First-principles data

a bilayer of HfSSe (S-Hf-Se from the bottom) on HfSSe (Se-Hf-S from the bottom) in AcB CaB stacking (sites labeled bottom to top, uppercase for anions and lowercase for cations) was studied in rev-vdW-DF2 (remark: not checked against measurements), where its valence band maximum relative to the vacuum above equals -5.905 eV and its conduction band minimum relative to the vacuum above equals -5.256 eV.

Within ωB97M-V//ωB97X-D3(BJ), the gas-phase ligand exchange Ni(acac)2 + SiH2I2 → Ni(acac)I + SiH2IOC(CH3)(CHC(CH3)(O)) (acac: acetylacetonate) (remark: not checked against measurements; the saddle lies below the separated products; a ground state's spin is unsure) is found to have an activation enthalpy at 298 K (from separated reactants, triplet path) of 3.1 kJ/mol.

one O atom on free-standing monolayer h-BN with a 21.8° tilt grain boundary of pentagons and heptagons containing B–B bonds (final site on arrival from beneath the relaxed defect, whose faces are inequivalent and one called upper) was studied in HSE06-D3(BJ) on r²SCAN+rVV10 geometries (remark: the gap may be that of the cell's other boundary), where its computed gap between the filled and empty levels at Γ (in a periodic sheet of 96 atoms) equals 4.26 eV.

A pair made of N on a lattice site and Al on a lattice site in Ge (energetically preferred configuration in each charge state) was studied in HSE06, where its relaxation volume (charge 0) equals -27.0 Å³, its slope of the formation energy with tensile biaxial strain in the (001) plane (charge 0) equals 159 meV/%, its slope of the formation energy with tensile strain under uniaxial stress along [110] (charge 0, minimum over orientations) equals 75 meV/% and its slope of the formation energy with tensile strain under uniaxial stress along [110] (charge 0, maximum over orientations) equals 81 meV/%.

W-for-Ga substitution with extra F near the interface of a-SiO2 capping a-InGaZnO4 (model 2) (6.8 angstroms inside the InGaZnO4 (amorphous) from interface 1) was studied in r2SCAN (remark: one site in one model; includes a wider rearrangement of the stack; a lower state of another sort isn't counted; not checked against measurements), where its binding energy (positive if bound) relative to interstitial F 7.0 Å into the amorphous InGaZnO4 (Fermi level at the VBM of amorphous InGaZnO4) equals 0.66 eV.

Within HSE06, N on O's site next to Sr on Hf's site in HfO2 [Pca21] (charge 0, spin 1/2, on the O site with 3 Hf at a mean 2.10 Å, about C1 symmetry, nucleus: Hf with 7 O at 2.02 to 2.34 Å, 2.97 Å from the atom with the most spin) (remark: the electron may be partly the host's own; the isotropic part lacks core polarization) is found to have an isotropic ¹⁷⁷Hf hyperfine coupling a of 10.9 MHz and an axial ¹⁷⁷Hf hyperfine coupling b (A∥ = a + 2b) of 1.68 MHz.

wurtzite ZnO:Ga with 4.17% cation-site substitution and 2.08% of cation sites vacant for charge compensation (fully relaxed, one Zn45Ga2O48 SQS, uniform switching through the layered hexagonal (P6_3/mmc) structure) was studied in r²SCAN+rVV10, where its spontaneous polarization (half the charge switched along c) equals 84.9 μC/cm², its mean travel of the anions relative to the cations equals 1.240 Å and its effective charge of an anion over its travel equals -2.00 e.

La replacing Ga in α-Ga2O3 [#167] (neutral charge state, relaxed off-site La configuration) was studied in r²SCAN + T-matrix (remark: not checked against measurements; the change in the bonds probably reaches beyond the atoms calculated), where its lowest resonant phonon-scattering frequency (sharp or broad, from the scattering phase shifts) equals 2.8 THz.

Within r²SCAN+rVV10 on rev-vdW-DF2 geometries, an ordered monolayer of the phosphonic acid C12H27O3P (R-PO(OH)2 → RPO3H* + H*, R = dodecyl, H* on a surface anion) on bare monoclinic ZrO2(001) (3.73 molecules per nm², 1 per cell) (remark: not checked against measurements; the surface may rebuild to a lower form; includes a rearrangement of the surface) is found to have a reaction energy per molecule (from the uncoated surface and the gas, negative if favourable) of -4.51 eV.

Within RPBE, Al3Sc [#221] (L1₂ structure, superimposed hydrostatic tension of 2 GPa, [100] tension, other stresses relaxed, stress and strain relative to the dilated cell) (remark: not checked against measurements; in r2SCAN an instability sets in before the peak) is found to have an ideal tensile strength (first peak of the true stress) of 14.3 GPa and an engineering tensile strain at the peak stress of 27.5 %.

Within DD-PBE0 on HSE06 geometries, Si on C's site next to Ti on Si's site in 4H-SiC [P63mc] (4H polytype, charge +1, spin 1/2, on the quasi-cubic site of C and the quasi-cubic site of Si, about C3v symmetry, nucleus: C with 4 Si at 1.97 to 2.00 Å and 1 Ti at 2.16 Å, 4.66 Å from the atom with the most spin) is found to have an isotropic ¹³C hyperfine coupling a of 2.69 MHz, an axial ¹³C hyperfine coupling b (A∥ = a + 2b) of 3.25 MHz and a net spin on the atom (in its Voronoi cell) of 0.024 electrons.

Ga on Al's site next to Y on Al's site in α-Al2O3 [R-3c] (in its lowest form at each charge) was studied in HSE06 (remark: not checked against measurements), where its relaxation volume (charge -2, Fermi level at the valence band top) equals 30.1 Å³, its relaxation volume (charge -2, Fermi level at the conduction band bottom) equals 13.7 Å³, its slope of the formation energy with tensile biaxial strain in the (001) plane (charge -2, Fermi level at the valence band top) equals -1019 meV/% and its slope of the formation energy with tensile strain under uniaxial stress along [100] (charge -2, Fermi level at the valence band top) equals -357 meV/%.

One impact of a neutral 5 eV F atom on bare TiN(100) (incident along the normal, aimed at a point 0.1 Å from the highest Ti atom, on a line that passes 0.10 Å from Ti 0.2 Å below the top and 0.10 Å from N 2.2 Å below the top, slab at 0 K, depths below the host's highest atom, negative above it) was studied in r²SCAN molecular dynamics (remark: the total energy wasn't well conserved; one trajectory, not a mean), where its gain in potential energy (at 1 fs) equals -2.93 eV, its gain in potential energy (at 7.9 fs) equals -4.05 eV, its gain in potential energy (at 14.3 fs) equals -4.95 eV, its gain in potential energy (at 20.6 fs) equals 3.86 eV, its gain in potential energy (at 25.7 fs) equals -3.61 eV and its gain in potential energy (at 35.4 fs) equals -1.23 eV.

Interstitial B in diamond cubic Si [Fd-3m] (charge -1, no free-carrier scattering) was studied in r²SCAN + T-matrix and Boltzmann transport (remark: this method missed its lab check on dopants that give free carriers; rough, as its electronic state depends on the k-points), where its threshold defect concentration (lowering the lattice thermal conductivity at 300 K by 10%) equals 4.8e+18 cm⁻³ and its threshold defect concentration (lowering the lattice thermal conductivity at 300 K by 50%) equals 7.4e+19 cm⁻³.

Within PBEsol, N transport along the coincidence interface of Cu(111) with SiO2(0001) (α-quartz, O-terminated) (coincidence-site match of 4:1 surface cells, θ = 0°, SiO2 strain 2.8%, 2.8%) (remark: the same calculation in r2SCAN missed its lab check; an idealized interface) is found to have an energy of the substitutional N above the most stable state of N there of 0.00 eV.

the short-circuited Mo(110)/Pca2_1-Hf0.5Zr0.5O2(001)/Mo(110) heterostructure (8 cation planes, ordered alloy, bcc Mo strained to fit the film, single-domain abrupt model, P vs cubic fluorite, top-interface electrode layer of Ti instead of Mo, P↓ away from the top) was studied in PBEsol on r²SCAN+rVV10 geometries (remark: the same calculation in HSE06 missed its lab check), where its electron barrier (interface that the polarization points away from) equals 0.89 eV, its electron barrier (interface that the polarization points toward) equals 1.39 eV, its hole barrier (interface that the polarization points away from) equals 3.16 eV and its hole barrier (interface that the polarization points toward) equals 2.65 eV.

the reaction CH3N(CH3)CHC(CH3)O* → N(CH3)2* + CH3C(CH)O* on Al/Cu-terminated η2-CuAl(001) (axes b < c < a) was studied in harmonic transition-state theory on RPBE//rev-vdW-DF2, where its log10 of the forward rate constant in s⁻¹ (200 °C) equals 8.4, its log10 of the forward rate constant in s⁻¹ (300 °C) equals 9.3, its log10 of the forward rate constant in s⁻¹ (400 °C) equals 9.9 and its log10 of the backward rate constant in s⁻¹ (300 °C, per site at unit coverages) equals -0.6.

Within r2SCAN, F_O in a-InGaZnO4 (cooling rate 270 K/ps) (where the removed O had bonds to Ga (1.88 and 2.22 Å) and In (2.18 and 2.30 Å)) (remark: a learned potential made the glass; not checked against measurements; one site in one model; may include the glass's own relaxation; includes a lasting rearrangement of the glass) is found to have a transition level below conduction band (+1/-1) of -0.38 eV.

Within ωB97X-D3(BJ), the gas-phase reaction Ru(dmbd)(CO)2 + Si(CH3)(OSiH3)3 → Ru(Si(OSiH3)3)(dmbd)(CH3)(CO)2 (second reactant: a molecular model of a methyl; surface modeled: a low-k organosilicate; dmbd: 2,3-dimethylbutadiene) is found to have a Hirshfeld charge on the Ru in the product of 0.28 e.

Pd diffusion via vacancies in HfN [#225] (at a N lattice site with a paired N vacancy, rich limits bounded by the pure elements or by spontaneously forming vacancies, no competing compounds included) was studied in r2SCAN (remark: this method missed its lab check; diffusion in real samples may be far faster), where its activation energy of diffusion with equilibrium vacancies (Hf-rich) equals 3.26 eV and its activation energy of diffusion with equilibrium vacancies (N-rich) equals 4.15 eV.

I on As's site in In3AlAs4 [P-43m] (an ordered alloy, in the growth that favours it most, with chemical potentials relative to the elements of -1.06 eV for I and -0.72 eV for As) was studied in r²SCAN+rVV10 with HSE06 band edges + a hydrogenic model with r²SCAN's band mass (remark: not converged with the cell's size; not checked against measurements), where its formation energy with Fermi level at valence band top (charge +1) equals 0.97 eV and its formation energy with Fermi level at valence band top (charge 0) equals 2.00 eV.

Pd on a lattice site in diamond (C) (charge -2, spin 1, about C3v symmetry, nucleus: Pd with 12 C at 1.88 to 2.56 Å, part of the defect and with the most spin) was studied in PBEsol on HSE06 geometries, where its net spin on the atom (in its Voronoi cell) equals 0.553 electrons.

the gas-phase oxygen transfer Ir(Me-amd)(CO) + N2O → IrO(Me-amd)(CO) + N2 (Me-amd: N,N'-dimethylacetamidinate) was studied in transition-state theory with Eckart tunneling on r²SCAN-D4//ωB97X-D3(BJ) (remark: the same calculation in ωB97M-V missed its lab check on rates; needs a change of spin, so may be far slower; strong spin-orbit coupling is left out; a far lower saddle may exist), where its log10 of the rate constant in cm³ molecule⁻¹ s⁻¹ (100 °C, singlet path, high-pressure limit) equals -10.6, its log10 of the rate constant in cm³ molecule⁻¹ s⁻¹ (200 °C, singlet path, high-pressure limit) equals -11.4, its log10 of the rate constant in cm³ molecule⁻¹ s⁻¹ (300 °C, singlet path, high-pressure limit) equals -11.9 and its log10 of the rate constant in cm³ molecule⁻¹ s⁻¹ (400 °C, singlet path, high-pressure limit) equals -12.3.

Within rev-vdW-DF2, IrF6 adsorbed on Si-terminated IrSi(011) (axes b < a < c) precovered with 7.6 I per nm² (simulation cell of 1.57 nm² in the surface plane) (remark: this method missed its lab check on clean surfaces; the layer rearranges into a higher form than its reference, and a lower one may exist) is found to have an adsorption energy (negative if bound) of -2.43 eV.